Calculated properties

Formula, Symmetry, Theory, Calculated band gap [eV]
tetragonal Ba2Rh3IrSn4, "P-4m2, tetragonal", DFT-HSE06, 0.0
monoclinic Cu2HfSe3, "C2/m, monoclinic", DFT-r2SCAN, 0.7
Gd2IrPb, P4/mmm, DFT-r2SCAN, 0.0
Bi2InCrO6, P21/c, DFT-HSE06, 2.8
monoclinic MnO(SeO4), "C2/c, monoclinic", DFT-HSE06, 1.9
Mg8Rh2Pt, C2/m, DFT-r2SCAN, 0.0
triclinic AgBi2F12, "P-1, triclinic", DFT-HSE06, 2.9
tetragonal RaHI, "P4/nmm, tetragonal", DFT-HSE06, 3.8